First-principles data

crystal & space group & case & method & result \\
\hline
B$_{5}$PAs$_{3}$Sb & R3m, no. 160 & - & vdW-DF3-opt2 & ΔE$_{f}$ 0.1 eV atom⁻¹ \\
NaZr$_{2}$SbTe$_{2}$ & R$\bar{3}$m, no. 166 & - & LDA & volume per atom 26 Å^3/atom \\
In$_{4}$SiO$_{8}$ & C2/m, no. 12 & - & PBEsol & volume per atom 13 Å^3/atom \\
NbRuCo$_{2}$ & P4/mmm, no. 123 & +1.5% [001]/[110] shear strain & r2SCAN & lowest q = 0 optical phonon frequency ν$_{opt}$ (minus sign if imaginary) 165.6 cm-1 \\